[r2SCAN+rVV10] α-cristobalite SiO2(101) with 4.9 single silanols per nm², band of the Mo-C stretch of CH2 bonded to C and Mo (one mode per cell) at the reacting site after the step O-MoCl4* + BEt3 → O-MoEtCl3* + BEt2Cl (earlier: MoCl5 binds at O-H and loses Cl as HCl), 1.6 nm² cell (remark: not checked against measurements; the product may have lower forms): infrared intensity (per cell, field normal to the surface) = 5.4 km/mol